Calculated properties

At the HSE06 hybrid DFT level, monoclinic Bi4MnSi5O18 [Pm] shows a computed E_g (direct) of 2.66 eV, a mass density of 5.55 g/cm3 and an energy relative to competing phases of 63 meV/atom.